Computed values

Compound & System & Method & Remark & E$_{TS}$ relative to the separated reactants [eV] & Barrier height measured from the adsorbed state [eV] & Energy of the adsorbed products relative to the separated reactants [eV] & Energy of the separated products relative to the separated reactants [eV] \\
\hline
amorphous SiO$_{2}$ with 4.1 OH per 100 Å² of surface & reaction O-H* + MoO2Cl2 → O-MoO2Cl* + HCl at a full inhibitor layer of aniline (bound by aniline + OH* → C6H6N* + H2O; 3.4 per nm²), slab cell with a surface area of 1.45 nm² & optB88-vdW//r²SCAN+rVV10 & not checked against measurements; one patch of a glass that a learned potential made; the slab has a lower form & 1.05 & 1.76 & -0.21 & 0.19 \\